1. O vacancy near the interface of the (001) face of monoclinic HfO$_{2}$ on amorphous SiO$_{2}$, 2.5 Å into the monoclinic HfO2 from interface 1, total charge 0, reaction: among the atoms of the O vacancy + H2, a step that breaks Hf-H and forms Hf-H and Hf-H: r2SCAN+rVV10 (remark: one path at one site in one model; a more direct path may be much lower; a doubtful saddle; no saddle lies above both ends; the path dips below its end; the products have a lower arrangement; not checked against measurements) reverse barrier 0.96 eV